Calculated properties

short-circuited HfN(111)/Al<sub>0.67</sub>Sc<sub>0.33</sub>N(0001)/HfN(111) capacitor with a wurtzite film and N-terminated electrodes, monodomain ordered-alloy ferroelectric (zigzag minority-cation chains) 8 cation layers thick, B1 HfN constrained to its in-plane lattice, abrupt interfaces by RPBE on r²SCAN+rVV10 geometries (remark: the same calculation in HSE06 missed its lab check; an electrode reconstructed) -> Φ<sub>n</sub> (P pointing away from the interface) 1.72 eV, E<sub>C</sub> − E<sub>F</sub> at the interface that the polarisation points towards 0.97 eV, p-type Schottky barrier with polarisation pointing away from the interface 1.06 eV, depth of the valence-band maximum below the electrode Fermi level (P toward the interface) 1.82 eV
Y_Zr + V_O complex at the (100)-plane 180° domain wall in Pca2₁ orthorhombic ZrO<sub>2</sub>, wall without tetragonal-mode reversal or polar-layer shift, moving with O kept inside its metal tetrahedron, one q = +1 complex per 51 Å² of wall, located at (0, 0, 0) and (0.25, -0.25, 0.25) in the non-polar parent cell, 3-fold O site by HSE06 on r²SCAN+rVV10 geometries (remark: not checked against measurements; depends on the cell's width) -> domain-wall motion barrier without the defect, for the same wall area 0.210 eV
a-In–Ga–Zn–O with cation ratio In:Ga:Zn = 1:3:2, Zn atom (bonded to 4 O at 1.98 to 2.07 Å), sample 3, generated by quenching, no defect introduced by LAK on r²SCAN geometries (remark: such values missed their lab check; a learned potential made the glass) -> nuclear quadrupole coupling constant C_Q of ⁶⁷Zn 13.7 MHz
single tungsten atom on the (0001) face of ruthenium by transition-state theory on PBEsol with r²SCAN+rVV10's prefactor (remark: the same calculation in r2SCAN+rVV10 missed its lab check on barriers) -> Γ<sub>hop</sub> per path in the easiest direction at 25 °C 36 s⁻¹, Γ<sub>hop</sub> per path in the easiest direction at 100 °C 5400 s⁻¹, Γ<sub>hop</sub> per path in the easiest direction at 250 °C 1.6e+06 s⁻¹, Γ<sub>hop</sub> per path in the easiest direction at 400 °C 3.9e+07 s⁻¹
gaseous ZnCl(NH2), name: amidochlorozinc by binary-encounter-Bethe (BEB) theory on Hartree-Fock orbitals with an ωB97M-V threshold (remark: not checked against measurements) -> total electron-impact ionization cross section at 70 eV 8.39 Å², total electron-impact ionization cross section at 100 eV 8.28 Å², total electron-impact ionization cross section at 200 eV 6.86 Å², total electron-impact ionization cross section at 500 eV 4.30 Å², total electron-impact ionization cross section at 1000 eV 2.72 Å²
neutral Ne atom interacting with a neutral Lu atom in vacuum, spin-polarized (unrestricted), lowest state found by scalar-relativistic r²SCAN -> expectation value of the total spin-squared operator S² at r = 2 Å 0.82, expectation value of the total spin-squared operator S² at r = 2.2 Å 0.83, expectation value of the total spin-squared operator S² at r = 2.4 Å 0.89, expectation value of the total spin-squared operator S² at r = 2.6 Å 0.89, expectation value of the total spin-squared operator S² at r = 2.8 Å 0.89, expectation value of the total spin-squared operator S² at r = 3 Å 0.89
H-loss channel forming CClI⁻ in DEA to gaseous CHClI by CCSD(T)//ωB97X-D3(BJ) (remark: not checked against measurements) -> minimum energy thermochemically required for the reaction at 0 K 1.78 eV
AlNi (Pm-3m), Ru_Ni at the (110) APB, R = 1/2[1-11], after in-plane sliding away from the ideal structure by PBEsol on r²SCAN geometries (remark: not checked against measurements) -> segregation energy at the site closest to the fault plane (negative = bound) 0.162 eV, E<sub>seg</sub> at the most stable site near the fault, negative for binding -0.047 eV
OH-terminated amorphous HfO<sub>2</sub> (6.7 OH nm⁻²), reaction [C2H2N3]* + Hf(NMe2)4 → NMe2* + [C2H2N3]Hf(NMe2)3* (Hf(NMe2)4 = tetrakis(dimethylamido)hafnium) at a full inhibitor layer of 1,2,4-triazole (bound by triazole + OH* → C2H2N3* + H2O; 4.2 per nm²), less one molecule per cell,, 1.19 nm² supercell by optB88-vdW//r²SCAN+rVV10 (remark: not checked against measurements; one patch of a glass that a learned potential made) -> reaction energy to the adsorbed products, relative to the separated reactants -1.25 eV
the gas-phase dissociative electron attachment e⁻ + GeEt3Cl → GeEt2Cl + C2H5⁻ by r²SCAN-D4//ωB97X-D3(BJ) (remark: not checked against measurements) -> minimum energy thermochemically required for the reaction at 0 K 3.37 eV
SiOCH(CH2N(CH3)2)(CH3) adsorbed on Ni/Si-terminated NiSi(111) precovered with 7.8 O per nm², 1.16 nm² cell by optB88-vdW//rev-vdW-DF2 (remark: the same calculation in rev-vdW-DF2 missed its lab check on clean surfaces; the surface itself rearranges; the layer rearranges into a lower form than its reference; the search may have missed a lower arrangement of the layer) -> formation energy with gas-phase CH<sub>4</sub>, NH<sub>3</sub>, H<sub>2</sub>O, SiH<sub>4</sub> and H<sub>2</sub> molecules as reference 2.03 eV, change in adsorption energy relative to the clean surface (positive = weaker binding) 0.10 eV
α-quartz SiO<sub>2</sub>, B<sub>Si</sub>, ground-state configuration in each charge state by HSE06 hybrid DFT (remark: not checked against measurements) -> lowest eigenvalue of the elastic dipole tensor in charge state -1, with the Fermi level at the VBM (positive for lattice expansion) -4.2 eV, intermediate principal value of the elastic dipole tensor (positive = expansive) for charge state -1, Fermi level at the VBM -4.0 eV, maximum principal elastic dipole, charge -1, E<sub>F</sub> − E<sub>VBM</sub> = 0 (positive for expansion) -1.2 eV
β-Si3N4 (P63/m), In on Si's site, charge -3, In relaxed off the site, like an interstitial beside a vacancy, no free-carrier scattering, 1e20 defects/cm³, averaged over directions by PBEsol (partly with r²SCAN force constants) + T-matrix and Boltzmann transport (remark: the same calculation in r2SCAN missed its lab check on dopants that give free carriers; the defect's scattering is probably a little low; this method makes the pure crystal's conductivity far too high) -> 1/κ<sub>defective</sub> − 1/κ<sub>pristine</sub> at 300 K 14 m K/kW
a 6-atom Mo cluster on bare GaN(10-10), lowest form found, unreacted with the surface by DFT (PBEsol) (remark: the same calculation in r2SCAN+rVV10 missed its lab check; a larger cell may hold a lower, longer shape; the program warned about an electronic state; the flat form isn't level) -> energy released per atom when isolated adatoms aggregate into the cluster (positive if exothermic) 1.80 eV, energy required to detach a single atom from the cluster onto the bare surface as an isolated adatom 2.53 eV, energy per atom relative to the bulk metal 1.98 eV, average energy per atom needed to remove all atoms of the cluster from the surface to vacuum as free atoms 5.14 eV
gaseous MoMe3⁻, quintet, anion of: trimethylmolybdenum by ωB97M-V//ωB97X-D3(BJ) (remark: the singlet is spin-contaminated, so the true gap may differ much; a ground state's spin is unsure) -> electronic energy of the singlet state with respect to the quintet state 0.53 eV
amorphous In-Ga-Zn oxide (In:Ga:Zn = 5:1:6), O atom (bonded to 3 In and 1 Zn at 2.06 to 2.27 Å), defect-free, quenched sample 1 by HSE06 on r²SCAN geometries (remark: such values missed their lab check; a learned potential made the glass) -> nuclear quadrupole coupling constant C_Q of ¹⁷O -1.23 MHz
H interstitial in amorphous In-Ga-Zn-O (In:Ga:Zn = 3:1:2), averaged across samples by r2SCAN meta-GGA (remark: a learned potential made the glass; the activation energy is too high, to judge by measurements) -> activation energy for long-range migration out of the deepest trap site, charge +1 1.28 eV
I4/mmm Pt2Si(112) with 14.6 O atoms per nm², deposited at random and annealed, arithmetic mean, n = 2 samples, simulation cell 137 Å² in area by PBEsol + spin-orbit coupling + Boltzmann transport (remark: the same calculation in r2SCAN missed its lab check on pure metals) -> non-specularity 1 − p of electron scattering (0 if specular) 0.868, thickness-normalized surface resistivity contribution, Δρ·t per surface, thick film, current-direction average 27.02 μΩ cm nm, resistivity size-effect coefficient per surface, Δρ × t, thick-film limit, transport along [11-1] 25.68 μΩ cm nm, resistivity size-effect coefficient per surface, Δρ × t, thick-film limit, transport along [1-10] 28.40 μΩ cm nm
single-layer WS<sub>2</sub> stacked on polar single-layer CuBiP<sub>2</sub>S<sub>6</sub>, 2×2 on 1×1 unit cells, mismatch taken up by the polar layer, its dipole directed away from WS<sub>2</sub>, which is on the side opposite the Cu atoms by HSE06 on r²SCAN+rVV10 geometries (remark: not checked against measurements) -> calculated band-gap energy 2.13 eV
OH-terminated amorphous Al<sub>2</sub>O<sub>3</sub> (7.2 OH nm⁻²), reaction O-H* + RuCpEt(CO)2 → O-Ru(C5H5)(CO)2* + C2H6 (RuCpEt(CO)2 = dicarbonyl(cyclopentadienyl)(ethyl)ruthenium), 1.11 nm² supercell by rev-vdW-DF2//r²SCAN+rVV10 (remark: r2SCAN+rVV10 missed its lab check on barriers; includes a surface proton's move; one patch of a glass that a learned potential made; the saddle may be that of another motion; the slab has a lower form) -> activation barrier from the adsorbed state 1.70 eV
adatom of Ti on the S face of free-standing Janus 2H-MoSSe monolayer by r²SCAN+rVV10 + spin-orbit coupling (remark: such values missed their lab check) -> (2+/+) level relative to the valence band maximum 0.15 eV, (2+/+) level's depth below the conduction band minimum 1.45 eV, vacuum-referenced (+2/+1) charge transition level -5.67 eV, (+/0) level relative to the valence band maximum 0.61 eV, (+/0) level's depth below the conduction band minimum 0.99 eV, vacuum-referenced (+1/0) charge transition level -5.20 eV
a-In–Ga–Zn–O with cation ratio In:Ga:Zn = 1:1:4, O atom (bonded to 1 In, 1 Ga and 2 Zn; 2.97 Å from the defect) at an O vacancy holding one H (charge +1; as H on metal; the missing O was bonded to 1 In and 2 Zn; nearest metals Zn at 1.8 Å, In at 2.0 Å, Zn at 3.0 Å, Zn at 3.1 Å and Ga at 3.1 Å) by LAK on r²SCAN geometries (remark: such values missed their lab check; a learned potential made the glass; the sign means little, as η is near 1) -> nuclear quadrupole coupling constant C_Q of ¹⁷O -1.65 MHz
glassy InGaZnO<sub>4</sub>, H atom (neighbours Ga at 1.68 Å (which has 4 O), In at 2.07 Å (5 O); nearest O at 2.48 and 2.50 Å) at an O vacancy holding two H (charge +2; as one H on metal and a hydroxyl; the missing O was bonded to 2 In, 1 Ga and 1 Zn; nearest metals Ga at 2.0 Å, In at 2.2 Å, Zn at 2.5 Å, In at 2.5 Å and Zn at 3.2 Å) by HSE06 on r²SCAN geometries (remark: such values missed their lab check, which had only other elements; a learned potential made the glass) -> ²H NMR quadrupolar coupling parameter C_Q 0.047 MHz, quadrupolar asymmetry 0.62
gaseous OsI2, name: osmium diiodide by binary-encounter-Bethe (BEB) theory on Hartree-Fock orbitals with an ωB97M-V threshold (remark: not checked against measurements; its ionization threshold is unsure; Hartree-Fock's electronic state may differ from DFT's) -> total electron-impact ionization cross section at 70 eV 14.8 Å², total electron-impact ionization cross section at 100 eV 13.7 Å², total electron-impact ionization cross section at 200 eV 10.3 Å², total electron-impact ionization cross section at 500 eV 5.78 Å², total electron-impact ionization cross section at 1000 eV 3.45 Å²
gas-phase dissociative electron attachment e⁻ + Nb(NtBu)H2 → NbH2⁻ + NtBu by ωB97M-V//ωB97X-D3(BJ) (remark: not checked against measurements; unsure, as CCSD(T) disagrees) -> minimum energy thermochemically required for the reaction at 0 K 4.58 eV
the reaction Si3H8* → SiH3SiHSiH3* + H* on Ru/Si-terminated CsCl-type RuSi(110) precovered with 1.2 dmbd per nm², 1.7 nm² cell, dmbd: 2,3-dimethylbutadiene by r²SCAN+rVV10//rev-vdW-DF2 (remark: the same calculation in rev-vdW-DF2 missed its lab check on clean surfaces' barriers; an adsorbate has partly split; it may split as it lands; the surface itself rearranges) -> activation barrier relative to the adsorbed reactant 0.80 eV
hydroxylated (-111) surface of monoclinic ZrO<sub>2</sub> with 4.5 bridging OH groups per nm², surface Zr atom (bonded to 6 O, and to 2 O of the adsorbate; 1.1 Å below the adsorbate-free surface's top heavy atom) beside reacted acetylacetone (enol) (split into C5H7O2 (on Zr) and H (on O)), surface coverage 0.75 nm⁻² by r²SCAN+rVV10 (remark: other products may be lower) -> shortest Zr–O bond length 2.13 Å, longest Zr-O bond distance 2.23 Å, length of the shortest zirconium–oxygen bond to the adsorbate 2.20 Å, longest Zr–O bond length to the adsorbate 2.71 Å
gaseous GaMe2(nBu), name: butyldimethylgallium by B2GP-PLYP-D3(BJ)//ωB97X-D3(BJ) (remark: not checked against measurements; the ion is at best metastable) -> adiabatic electron affinity -0.12 eV, negative-ion vertical detachment energy 0.65 eV
a-In–Ga–Zn–O with cation ratio In:Ga:Zn = 2:1:2, O atom (neighbours In at 2.09 Å (which has 5 O), In at 2.12 Å (4 O), In at 2.23 Å (6 O), In at 2.47 Å (7 O); 2.52 Å from the defect) at an O vacancy (charge 0; the missing O was bonded to 3 In; nearest metals In at 1.8 Å, In at 1.9 Å, In at 2.5 Å, In at 3.2 Å and Zn at 3.5 Å) by r²SCAN ΔSCF (remark: not checked against measurements; a learned potential made the glass) -> ΔE<sub>B</sub>(O 1s) with respect to the pristine-film O average 0.05 eV
clean InN(10-10), reaction Si (adatom) + In (top layer) → Si (top layer) + In (adatom) (incorporation of an adatom), 1.61 nm² cell by r²SCAN+rVV10 (remark: not checked against measurements) -> incorporation energy (negative if favorable) -2.87 eV
MoO<sub>2</sub>(a) → MoO(a) + O(a) on the Mo(111) facet by r²SCAN+rVV10//rev-vdW-DF2 (remark: the same calculation in rev-vdW-DF2 missed its lab check) -> activation barrier relative to the adsorbed reactant 1.25 eV
dicobalt hexacarbonyl tert-butylacetylene adsorbed on bare bixbyite In2O3(111), non-dissociative adsorption, θ = 0.56 nm⁻² by r²SCAN+rVV10 (remark: at best metastable, as a reacted form is lower in r2SCAN+rVV10; a bond of the surface opens) -> sum of the net atomic Bader charges over the adsorbate -0.06 e, vacuum-level change caused by the adsorbate -0.27 eV